When a surface O atom (bonded to H and 2 Hf; donating an H bond to O; 0.2 Å below the adsorbate-free surface's top heavy atom) beside the adsorbed product of the step O-HfCl3* + H2O → O-HfCl2(OH)* + HCl (earlier: HfCl4 binds at O-H and loses Cl as HCl) on hydroxylated m-HfO2(001) at a bridging OH coverage of 7.6 nm⁻² (surface coverage 0.95 nm⁻²) is calculated with r2SCAN ΔSCF on r2SCAN+rVV10 geometries (remark: its lab check passed, but had no case like this; the product may have lower forms), the O 1s core-level binding energy (CLBE, from the surface's pre-adsorption vacuum level, aligned to one measured peak) is 536.26 eV, the O 1s BE shift from the substrate signal is 0.96 eV, the initial-state contribution to the O 1s core-level shift relative to the substrate peak is 0.14 eV and the O 1s core-level shift from the substrate line (final-state part only) is 0.82 eV.
We ran PBEsol ΔSCF on r2SCAN geometries on an O atom (bonded to 2 W at 1.99 to 2.11 Å and 1 Hf at 2.04 Å; 2.9 Å from the defect's centre; 1.3 Å outside the electrode's outer plane that the polarization points away from) at N on O's site (1.3 Å outside the electrode's outer plane that the polarization points away from) in a stack of o-phase Hf0.5Zr0.5O2 with W(001) top and bottom electrodes and 6.0 added O per nm² (remark: atoms' shifts narrowly missed their lab check; one small model of the interface; the stack has a lower, rebuilt form; the oxide's binding energies are probably too high) and found that its O 1s BE (vs. E_F, calibrated to one measured line) is 530.35 eV.
When an O atom (in CO; bonded to C) of the adsorbed product of the step CCTBA → CO* + C11H10Co2O5* (CCTBA dissociates at its Co-C bond) on bare Ir(111) (coverage 0.98 per nm²) is calculated with PBEsol ΔSCF on r2SCAN+rVV10 geometries (remark: its lab check passed, but had no case like this; the product may have lower forms), the O 1s binding energy (referenced to the Fermi level, calibrated to one measured line) is 530.20 eV.
We ran r2SCAN ΔSCF on r2SCAN+rVV10 geometries on a surface O atom (bonded to 3 Al, and to Hf of the adsorbate; 0.2 Å above the adsorbate-free surface's top heavy atom; one of 2 alike) beside intact adsorbed HfCl4 on pristine (1-102) facet of α-phase Al2O3 (surface coverage 0.82 nm⁻²) (remark: its lab check passed, but had no case like this) and found that its O 1s core-level binding energy (CLBE, from the surface's pre-adsorption vacuum level, aligned to one measured peak) is 535.70 eV, its O 1s BE shift from the substrate signal is -0.32 eV, its initial-state contribution to the O 1s core-level shift relative to the substrate peak is 0.09 eV and its O 1s core-level shift from the substrate line (final-state part only) is -0.41 eV.
We ran PBEsol ΔSCF on r2SCAN+rVV10 geometries on a surface O atom (bonded to H and 2 Zr; 0.1 Å above the adsorbate-free surface's top heavy atom) beside reacted H2Se (split into HSe (on Zr) and H (on O)) on bare monoclinic ZrO2(-111) (coverage 0.75 per nm²) (remark: its lab check passed, but had no case like this; other products may be lower) and found that its O 1s core-level binding energy (CLBE, from the surface's pre-adsorption vacuum level, aligned to one measured peak) is 536.74 eV and its O 1s BE shift from the substrate signal is 1.40 eV.
When an O atom (bonded to N and Ga of the surface; accepting an H bond from N) of reacted atomic O (turned into H2NO (with NH2 from the slab, on Ga)) on NH2/H-terminated GaN(10-10) (one NH2 on each top-layer Ga, one H on each top-layer N) (surface coverage 1.01 nm⁻²) is calculated with r2SCAN ΔSCF on r2SCAN+rVV10 geometries (remark: its lab check passed, but had no case like this; other products may be lower), the O 1s core-level binding energy (CLBE, from the surface's pre-adsorption vacuum level, aligned to one measured peak) is 535.73 eV.
When a surface O atom (bonded to H and 3 La; 0.5 Å above the adsorbate-free surface's top heavy atom) beside reacted EtSH (split into C2H5S (on La) and H (on O)) on pristine hexagonal La2O3(0001) (surface coverage 0.83 nm⁻²) is calculated with r2SCAN ΔSCF on r2SCAN+rVV10 geometries (remark: its lab check passed, but had no case like this; other products may be lower; a little less sure, as it converged slowly), the O 1s core-level binding energy (CLBE, from the surface's pre-adsorption vacuum level, aligned to one measured peak) is 536.06 eV.
When an O atom (in CoHO2; bonded to O and Co; accepting an H bond from O) of the adsorbed product of the step O-Co(C5H5)* + H2O2 → O-Co(OOH)* + CpH (earlier: CoCp2 binds at O-H and loses Cp as CpH) on (101) surface of α-cristobalite SiO2 with a single-silanol density of 4.9 nm⁻² (surface coverage 0.61 nm⁻²) is calculated with HSE06 ΔSCF on r2SCAN+rVV10 geometries (remark: its lab check passed, but had no case like this; the product may have lower forms), the O 1s core-level binding energy (CLBE, from the surface's pre-adsorption vacuum level, aligned to one measured peak) is 537.84 eV and the O 1s BE shift from the substrate signal is -0.11 eV.
When a surface O atom (bonded to Ta, and to Ti of the adsorbate; 1.0 Å below the adsorbate-free surface's top heavy atom) beside the adsorbed product of the step O-H* + O-Ti(NMe2)3* → (O)2Ti(NMe2)2* + HNMe2 (earlier: Ti(NMe2)4 binds at O-H and loses NMe2 as HNMe2) on amorphous Ta2O5 surface with OH at an areal density of 4.7 nm⁻² (surface coverage 0.79 nm⁻²) is calculated with HSE06 ΔSCF on r2SCAN+rVV10 geometries (remark: its lab check passed, but had no case like this; one small patch, and a learned potential made the glass; the surface is metastable, as it has a lower form; the product may have lower forms), the O 1s core-level binding energy (CLBE, from the surface's pre-adsorption vacuum level, aligned to one measured peak) is 534.46 eV and the O 1s BE shift from the substrate signal is -0.85 eV.
When a surface O atom (bonded to 2 Ti, and to Ti of the adsorbate; level with the adsorbate-free surface's top heavy atom; one of 2 alike) beside intact adsorbed TiCl4 on clean anatase TiO2(101) surface (surface coverage 0.86 nm⁻²) is calculated with HSE06 ΔSCF on r2SCAN+rVV10 geometries (remark: its lab check passed, but had no case like this), the O 1s core-level binding energy (CLBE, from the surface's pre-adsorption vacuum level, aligned to one measured peak) is 535.83 eV and the O 1s BE shift from the substrate signal is 0.19 eV.
We ran PBEsol ΔSCF on r2SCAN+rVV10 geometries on a surface O atom (bonded to 3 Cu, and to Al of the adsorbate; 0.4 Å below the adsorbate-free surface's top heavy atom) beside reacted AlEt3 (split into C4H10Al (on Cu and O) and C2H5O (with O from the slab, with no bond to the surface)) on bare Cu2O (111) substrate (surface coverage 0.81 nm⁻²) (remark: its lab check passed, but had no case like this; another termination may be more stable; the surface is metastable, as it has a lower form; other products may be lower) and found that its O 1s core-level binding energy (CLBE, from the surface's pre-adsorption vacuum level, aligned to one measured peak) is 536.34 eV and its O 1s BE shift from the substrate signal is 0.33 eV.
We ran LAK ΔSCF on r2SCAN geometries on an added O atom (bonded to 1 Pt at 2.00 Å and 2 Hf at 2.06 to 2.07 Å; 1.9 Å into the monoclinic HfO2(010) from the electrode's outer plane) at interstitial O (1.9 Å into the monoclinic HfO2(010) from the electrode's outer plane) in a stack of monoclinic HfO2(010) between Pt(111) electrodes (remark: atoms' shifts narrowly missed their lab check; one small model of the interface; the oxide's binding energies are probably too high) and found that its O 1s BE (vs. E_F, calibrated to one measured line) is 529.29 eV.
When an O atom (bonded to H and C, and to Rh of the surface) of intact adsorbed tBuOH on adsorbate-free Rh(111) (surface coverage 1.01 nm⁻²) is calculated with RPBE ΔSCF on r2SCAN+rVV10 geometries (remark: its lab check passed, but had no case like this), the O 1s binding energy (referenced to the Fermi level, calibrated to one measured line) is 532.57 eV.
We ran PBEsol ΔSCF on r2SCAN+rVV10 geometries on a surface O atom (bonded to Zn and Ga, and to Ta of the adsorbate; 0.6 Å below the adsorbate-free surface's top heavy atom) beside the adsorbed product of the step O-Ta(NMe2)4* + H2O → O-Ta(NMe2)3(OH)* + HNMe2 (earlier: Ta(NMe2)5 binds at O-H and loses NMe2 as HNMe2) on amorphous InGaZnO4 surface with OH at an areal density of 6.9 nm⁻² (surface coverage 0.86 nm⁻²) (remark: its lab check passed, but had no case like this; one small patch, and a learned potential made the glass; the surface is metastable, as it has a lower form; the product may have lower forms) and found that its O 1s core-level binding energy (CLBE, from the surface's pre-adsorption vacuum level, aligned to one measured peak) is 534.97 eV and its O 1s BE shift from the substrate signal is 0.33 eV.
We ran PBEsol ΔSCF on r2SCAN+rVV10 geometries on an O atom (bonded to 2 Ge of the surface) of reacted RuO4 (split into GeHO3Ru (with GeH from the slab, on Ge) and O (on Ge)) on H-terminated Ge(100)-(2×1) (one H per dimer atom) (surface coverage 0.78 nm⁻²) (remark: its lab check passed, but had no case like this; other products may be lower) and found that its O 1s core-level binding energy (CLBE, from the surface's pre-adsorption vacuum level, aligned to one measured peak) is 534.49 eV.
We ran HSE06 ΔSCF on r2SCAN+rVV10 geometries on a surface O atom (bonded to H and Si, and to Ga of the adsorbate; 0.1 Å below the adsorbate-free surface's top heavy atom) beside the adsorbed product of the step O-H* + GaMe3 → O-GaMe2* + CH4 on (2×1)-reconstructed Si(100) surface with one Si–OH and one Si–H per dimer, all Si–OH on the same side of the row (surface coverage 0.85 nm⁻²) (remark: its lab check passed, but had no case like this; the surface is metastable, as it has a lower form; the product may have lower forms) and found that its O 1s core-level binding energy (CLBE, from the surface's pre-adsorption vacuum level, aligned to one measured peak) is 537.38 eV.
When a surface O atom (bonded to H and Al; accepting an H bond from O; level with the adsorbate-free surface's top heavy atom) beside reacted acetic acid (split into C2H3O2 (on Al) and H (on O)) on OH/H2O-terminated AlN(0001) (3:1, one adsorbate on each top Al atom) (surface coverage 1.00 nm⁻²) is calculated with HSE06 ΔSCF on r2SCAN+rVV10 geometries (remark: its lab check passed, but had no case like this; the slab has an unscreened polarization field; the surface is metastable, as it has a lower form; the slab's own field lowers the top's lines by roughly 0.55 eV against the substrate's; other products may be lower), the O 1s core-level binding energy (CLBE, from the surface's pre-adsorption vacuum level, aligned to one measured peak) is 536.14 eV.
When an O atom (in C9H21O3Ti; bonded to C and Ti) of the adsorbed product of the step Ti(OiPr)4 → Ti(OiPr)3* + OiPr* on clean wurtzite ZnO(10-10) (surface coverage 0.75 nm⁻²) is calculated with PBEsol ΔSCF on r2SCAN+rVV10 geometries (remark: its lab check passed, but had no case like this; the product may have lower forms), the O 1s core-level binding energy (CLBE, from the surface's pre-adsorption vacuum level, aligned to one measured peak) is 537.14 eV and the O 1s BE shift from the substrate signal is 1.52 eV.
When a surface O atom (bonded to 2 Ga, and to Hf of the adsorbate; 0.1 Å below the adsorbate-free surface's top heavy atom) beside intact adsorbed HfCl4 on beta-Ga2O3 (010) (clean surface) (surface coverage 0.73 nm⁻²) is calculated with HSE06 ΔSCF on r2SCAN+rVV10 geometries (remark: its lab check passed, but had no case like this; the surface is metastable, as it has a lower form; at best metastable, as a reacted form is lower; a bond of the surface opens), the O 1s core-level binding energy (CLBE, from the surface's pre-adsorption vacuum level, aligned to one measured peak) is 536.78 eV and the O 1s BE shift from the substrate signal is 0.48 eV.
When an O atom (bonded to 4 Hf at 2.08 to 2.50 Å; 2.6 Å from the defect's centre; 3.7 Å into the amorphous HfO2 from the electrode's outer plane) at interstitial O (1.4 Å outside the electrode's outer plane) in a stack of sandwich of non-crystalline HfO2 between tungsten (110) slabs enriched in oxygen by 6.2 atoms per nm² is calculated with r2SCAN ΔSCF (remark: atoms' shifts narrowly missed their lab check; one small model of the interface; the stack has a lower, rebuilt form; the oxide's binding energies are probably too high), the O 1s BE (vs. E_F, calibrated to one measured line) is 531.43 eV.
When an O atom (bonded to O, and to 2 Cu of the surface) of intact adsorbed HO2 on bare Cu(111) (coverage 1.14 per nm²) is calculated with r2SCAN ΔSCF on r2SCAN+rVV10 geometries (remark: at best metastable, as a reacted form is lower), the O 1s binding energy (referenced to the Fermi level, calibrated to one measured line) is 530.73 eV.